Compound & Space group & Case & Method & Remark & Result \\
\hline
naquite (FeSi) & - & Sn-for-Fe substitution (Sn(Fe)), dopant: Sn, 3.12% & DFT (r2SCAN) & doubtful: the moment doesn't fit the electron count, so bands are partly filled on this k-mesh & net magnetic moment of the simulation cell (spin only) 26.75 Bohr magnetons; highest spin moment of any atom 1.316 Bohr magnetons \\
ScZnIn & P-62m & (10-10) surface, 6.6 Å film & DFT (r2SCAN) & - & electron work function 3.87 eV \\
Mg2ZnCdS4 & Cm & - & DFT (r2SCAN) & - & transverse elastic wave velocity in the polycrystal 2.612 km/s; Debye characteristic temperature from elastic data 309.6 K \\
Nb2Rh3Ni3 & Pmmm & neutral Ni-on-Rh antisite (Ni(Rh)) (site 1 of 3), cell size N_atoms = 32 & DFT (r2SCAN) & - & avg. 1NN radial relaxation around the defect (+ outward, − inward) -0.032 Å; maximum host-atom displacement 0.046 Å \\
IrNi5 & Amm2 & - & PBEsol+DMFT & - & highest long-lived on-site d-electron moment in the paramagnetic (PM) phase 0.416 Bohr magnetons; maximum equal-time d-shell moment 1.059 Bohr magnetons; mass enhancement m*/m 1.978 \\
(010)-oriented Rb3Li2I5 surface & Immm & 6.1 Å thick film & HISS & - & calculated band gap 4.84 eV \\
La4As3Se & P2/c & - & HISS & - & density of electronic states g(E) within roughly 0.4 eV on either side of the Fermi level 0.225 states/eV per atom \\
TiCoSn & P63/mmc & - & MACE-MPA-0 (machine-learned potential) & without LO-TO splitting & top zone-centre optical mode 284 cm⁻¹ \\